compound	space group	method	field gradient Vzz (Ti) [×10²¹ V/m²]	field gradient's asymmetry (Ti)	quadrupole coupling size (Ti) [MHz]	highest NQR line (Ti) [MHz]	field gradient Vzz (Cu) [×10²¹ V/m²]	field gradient's asymmetry (Cu)
Cu2TiP2	P63/mmc, hexagonal	r2SCAN meta-GGA	-1.67	0.00	9.95	2.13	0.45	0.00